Simulation summary

Q: What does r2SCAN give for Ba3Au2Al7 (R-3m)?
A: The cell volume per atom is 23.6 Å³ per atom.

Q: What does r2SCAN+rVV10 give for RbCd3Br7 (C2/m)?
A: The average Bader volume of Rb is 29.1 Å³, the average Bader volume of Cd is 18.3 Å³ and the average Bader volume of Br is 35.2 Å³.

Task: estimate the r2SCAN+rVV10 result for Rb2GeSb2 (Ibam).
Answer: electron occupation of the 4p subshell per rubidium atom 6.0, centre of gravity of the occupied Rb 4p states with respect to the top of the valence band -12.06 eV, electron occupation of the 4s subshell per germanium atom 1.4, centre of gravity of the occupied Ge 4s states with respect to the top of the valence band -8.86 eV, electron occupation of the 4p subshell per germanium atom 2.7 and electron occupation of the 5s subshell per antimony atom 1.7

Task: estimate the r2SCAN result for MnIrAsO6 (P-31c).
Answer: Curie point temperature 389 K, magnetic ordering temperature in the mean-field approximation 454 K, ΘCW 454 K and magnon bandwidth W 100 meV

Q: What does r2SCAN+rVV10 give for Y2Te (C2/m)?
A: The partial DOS of Y 4d states at EF per eV and Y atom is 0.77, the partial DOS of Te 5s states at EF per eV and Te atom is 0.012 and the partial DOS of Te 5p states at EF per eV and Te atom is 0.086.

Q: What does r2SCAN give for Nd3Cu4Sn4 (Immm)?
A: The absorptive part of the interband relative permittivity at 0.5 eV is 29, the absorptive part of the interband relative permittivity at 0.75 eV is 22, the absorptive part of the interband relative permittivity at 1 eV is 19, the absorptive part of the interband relative permittivity at 1.25 eV is 26, the absorptive part of the interband relative permittivity at 1.5 eV is 22 and the absorptive part of the interband relative permittivity at 2 eV is 18.

Task: estimate the HSE06 result for TlAl(CO3)2 (R-3).
Answer: theoretical direct gap Eg^dir 5.54 eV, theoretical band-gap energy (incl. SOC) 5.14 eV and theoretical direct band gap with SOC 5.31 eV

Task: estimate the r2SCAN result for SrCaAuSi3 (Fmmm).
Answer: absorption cross section per unit volume of a small sphere in water from 400 to 700 nm 9.7 μm²/μm³ and absorption cross section per unit volume of a small sphere in water from 700 to 1350 nm 6.5 μm²/μm³

Task: estimate the r2SCAN result for Na4Y3InO8 (R-3m).
Answer: ΔE(VB1–VB2) 0.00 eV

Task: estimate the r2SCAN+rVV10 result for C7H13O8N (P1).
Answer: modulus of rigidity (G) 7.9 GPa, Young's modulus 21.1 GPa, Poisson coefficient 0.34, ρ_calc 1.63 g/cm3, bulk modulus B 17.8 GPa and universal elastic anisotropy index 13

Q: What does r2SCAN+rVV10 give for Pt2RhS6 (C2/m)?
A: The average Bader volume of Pt is 15.6 Å³, the average Bader volume of Rh is 13.8 Å³ and the average Bader volume of S is 20.9 Å³.

Q: What does r2SCAN give for Ba2Cu6GaAl (R-3m)?
A: The cell volume per atom is 20.1 Å³ per atom.

Task: estimate the r2SCAN result for Hf2FeCu3Al2 (P3m1).
Answer: cell volume per atom 15.0 Å³ per atom

Task: estimate the r2SCAN result for Fe2CuZn (Cmm2).
Answer: electron occupation of the 3d subshell per iron atom 6.8, occupied Fe 3d band centre relative to EF -2.69 eV, electron occupation of the 3d subshell per copper atom 9.8, occupied Cu 3d band centre relative to EF -3.26 eV, electron occupation of the 3d subshell per zinc atom 10 and occupied Zn 3d band centre relative to EF -7.83 eV

Task: estimate the r2SCAN result for Pt2B (Pnnm).
Answer: maximum ρλ over the transport axes 19.4 ×10⁻¹⁶ Ω m²

Q: What does r2SCAN give for LuPaO4 (P4/mmm)?
A: The electron occupation of the 5f subshell per protactinium atom is 1.5, the centre of gravity of the occupied Pa 5f states with respect to the top of the valence band is -2.26 eV, the electron occupation of the 2p subshell per oxygen atom is 4.7 and the centre of gravity of the occupied O 2p states with respect to the top of the valence band is -2.65 eV.